Calculated properties

| Crystal | Space group | Case | Theory | Result |
|---|---|---|---|---|
| HfMn<sub>3</sub>P<sub>2</sub> | I4mm | in the HfTi<sub>3</sub>P<sub>2</sub> lattice | AM05 | magnetic moment per atom 1.23 μB/atom |
| V<sub>2</sub>AlC MAX phase | P6<sub>3</sub>/mmc | uniaxial strain ε = -3% along [11-20] | PET-MAD-S 1.6 (machine-learned potential) | mean atomic volume 11.6 Å^3/atom |
| NbRuPt2 | P4/mmm | - | r2SCAN | bulk resistivity at room temperature 18.6 micro-ohm cm |
| Hf3TaCN3 | Pm-3m | - | PBEsol | formation enthalpy -1.55 eV atom⁻¹ |